First-principles data

[DFT (LDA)] PbSnSeTe monolayer of the SnS structure type whose top side carries Sn and Se and whose bottom side carries Pb and Te, structure relaxed starting from a polar configuration (remark: not checked against measurements): armchair lattice parameter aac = 4.482 Å, length of the zigzag lattice vector = 4.351 Å, vertical centre-to-centre distance between the highest and lowest atoms = 2.97 Å, in-plane polar displacement of the cations along the armchair (AC) direction = 0.218 Å, 2D polarization (in-plane) = 182 pC/m, electric potential of the vacuum above relative to the vacuum below = -0.282 V